Computed values

crystal	space group	method	result
CdIn2I2Br2	C2/m	r²SCAN+rVV10	monolayer electron affinity 3.31 eV; layer height h from lowest to highest nucleus 4.11 Å; center-to-center distance between adjacent layers in the bulk 7.03 Å; d_min (interlayer, atom to atom) 3.57 Å
Au2GeS3	Cmc21	r²SCAN+rVV10	monolayer electron affinity 4.01 eV; layer height h from lowest to highest nucleus 3.81 Å; center-to-center distance between adjacent layers in the bulk 5.76 Å; d_min (interlayer, atom to atom) 3.48 Å
VS2	R-3m	r²SCAN+rVV10	monolayer electron affinity 5.65 eV; single-layer total magnetization 1 μB per formula unit; layer height h from lowest to highest nucleus 2.85 Å; monolayer strain on release from the crystal 0.0 %; center-to-center distance between adjacent layers in the bulk 5.84 Å; d_min (interlayer, atom to atom) 3.46 Å
U2O3Br4	C2/m	r²SCAN+rVV10	monolayer electron affinity 5.78 eV; layer height h from lowest to highest nucleus 6.74 Å; center-to-center distance between adjacent layers in the bulk 8.25 Å; d_min (interlayer, atom to atom) 3.80 Å
MnPaI6	C2/m	r²SCAN+U+rVV10	monolayer electron affinity 4.24 eV; single-layer total magnetization 6 μB per formula unit; layer height h from lowest to highest nucleus 4.20 Å; center-to-center distance between adjacent layers in the bulk 6.39 Å; d_min (interlayer, atom to atom) 4.20 Å
MnPtSe4	C2/m	r²SCAN+rVV10	monolayer electron affinity 4.86 eV; layer height h from lowest to highest nucleus 2.76 Å; center-to-center distance between adjacent layers in the bulk 5.54 Å; d_min (interlayer, atom to atom) 3.51 Å
Na2MoO2F4·H2O	P212121	r²SCAN+rVV10	monolayer electron affinity 4.05 eV; layer height h from lowest to highest nucleus 8.90 Å; center-to-center distance between adjacent layers in the bulk 9.29 Å; d_min (interlayer, atom to atom) 1.94 Å
SrBi2Ta2O9	Cmc21	r²SCAN+rVV10	monolayer electron affinity 2.17 eV; layer height h from lowest to highest nucleus 12.51 Å; center-to-center distance between adjacent layers in the bulk 15.00 Å; d_min (interlayer, atom to atom) 2.87 Å
ZrGeF6	Cmme	r²SCAN+rVV10	monolayer electron affinity 2.37 eV; layer height h from lowest to highest nucleus 4.87 Å; center-to-center distance between adjacent layers in the bulk 5.27 Å; d_min (interlayer, atom to atom) 2.85 Å
MgV2I6	C2/m	r²SCAN+U+rVV10	monolayer electron affinity 2.96 eV; layer height h from lowest to highest nucleus 3.32 Å; monolayer strain on release from the crystal 0.0 %; center-to-center distance between adjacent layers in the bulk 6.82 Å; d_min (interlayer, atom to atom) 4.20 Å
InSnS2Br	P21/m	r²SCAN+rVV10	monolayer electron affinity 4.41 eV; layer height h from lowest to highest nucleus 6.48 Å; center-to-center distance between adjacent layers in the bulk 6.34 Å; d_min (interlayer, atom to atom) 3.41 Å
CoGeTe3	R-3	r²SCAN+rVV10	monolayer electron affinity 4.40 eV; layer height h from lowest to highest nucleus 3.13 Å; monolayer strain on release from the crystal -0.3 %; center-to-center distance between adjacent layers in the bulk 6.66 Å; d_min (interlayer, atom to atom) 4.11 Å
Au3F8	P21/c	r²SCAN+rVV10	monolayer electron affinity 6.91 eV; single-layer total magnetization 1 μB per formula unit; layer height h from lowest to highest nucleus 2.60 Å; center-to-center distance between adjacent layers in the bulk 3.79 Å; d_min (interlayer, atom to atom) 2.62 Å
NpSnBr6	C2/m	r²SCAN+rVV10	monolayer electron affinity 5.49 eV; layer height h from lowest to highest nucleus 3.84 Å; center-to-center distance between adjacent layers in the bulk 5.78 Å; d_min (interlayer, atom to atom) 3.86 Å
Na2TeI6	R-3	r²SCAN+rVV10	monolayer electron affinity 4.35 eV; layer height h from lowest to highest nucleus 3.52 Å; monolayer strain on release from the crystal -0.2 %; center-to-center distance between adjacent layers in the bulk 6.77 Å; d_min (interlayer, atom to atom) 4.14 Å
molybdenum disulfide (MoS2)	P63/mmc	r²SCAN+rVV10	monolayer electron affinity 4.42 eV; layer height h from lowest to highest nucleus 3.11 Å; monolayer strain on release from the crystal 0.0 %; center-to-center distance between adjacent layers in the bulk 6.26 Å; d_min (interlayer, atom to atom) 3.64 Å
FeTa2F12	P-1	r²SCAN+U+rVV10	monolayer electron affinity 3.91 eV; single-layer total magnetization 4 μB per formula unit; layer height h from lowest to highest nucleus 7.57 Å; center-to-center distance between adjacent layers in the bulk 8.33 Å; d_min (interlayer, atom to atom) 2.80 Å
Zn(HSeO3)2·2H2O	P21/c	r²SCAN+rVV10	monolayer electron affinity 2.04 eV; layer height h from lowest to highest nucleus 5.10 Å; center-to-center distance between adjacent layers in the bulk 6.07 Å; d_min (interlayer, atom to atom) 1.73 Å
AlSiTe	R-3m	r²SCAN+rVV10	monolayer electron affinity 3.36 eV; layer height h from lowest to highest nucleus 8.18 Å; monolayer strain on release from the crystal 0.0 %; center-to-center distance between adjacent layers in the bulk 11.78 Å; d_min (interlayer, atom to atom) 4.27 Å
AuAlS2	Cmme	r²SCAN+rVV10	monolayer electron affinity 3.17 eV; layer height h from lowest to highest nucleus 2.55 Å; center-to-center distance between adjacent layers in the bulk 4.24 Å; d_min (interlayer, atom to atom) 3.25 Å
AgHI2	Pccm	r²SCAN+rVV10	monolayer electron affinity 2.52 eV; layer height h from lowest to highest nucleus 3.05 Å; center-to-center distance between adjacent layers in the bulk 6.03 Å; d_min (interlayer, atom to atom) 3.93 Å
tin sesquioxide (Sn2O3)	R-3	r²SCAN+rVV10	monolayer electron affinity 2.49 eV; layer height h from lowest to highest nucleus 4.42 Å; monolayer strain on release from the crystal 0.0 %; center-to-center distance between adjacent layers in the bulk 6.87 Å; d_min (interlayer, atom to atom) 3.93 Å
germanium antimonide (GeSb)	R-3m	r²SCAN+rVV10	monolayer electron affinity 4.31 eV; layer height h from lowest to highest nucleus 4.89 Å; monolayer strain on release from the crystal -0.5 %; center-to-center distance between adjacent layers in the bulk 8.09 Å; d_min (interlayer, atom to atom) 3.97 Å
PbMo2O5(SeO3)2	P-1	r²SCAN+rVV10	monolayer electron affinity 4.57 eV; layer height h from lowest to highest nucleus 5.93 Å; center-to-center distance between adjacent layers in the bulk 6.47 Å; d_min (interlayer, atom to atom) 2.80 Å